Task: estimate the PET-OMat-S (machine-learned potential) result for the (010) surface of NbIrGe [Pnma] (5.9 Å film).
Answer: surface formation energy 2.14 J/m2

Task: estimate the SevenNet-0 (machine-learned potential) result for rock-salt TaC(110) surface (15.7 Å thick film).
Answer: surface formation energy 2.74 J/m2
Experiment gives TaC (phase not stated) a mean surface energy of 1.29 J/m² (1373 K).

Task: estimate the WC result for the (001) face of yttrium niobium oxide (YNbO₄) [P2/c] (7.9 Å thick film) (remark: doubtful: it includes the strain energy of another functional's geometry).
Answer: surface formation energy 0.98 J/m2

Q: What does DFT (PBEsol) give for the (100) face of barium aluminum silicide (Ba₃Al₂Si₂) [Immm] (8.5 Å thick film)?
A: The surface formation energy is 0.83 J/m2.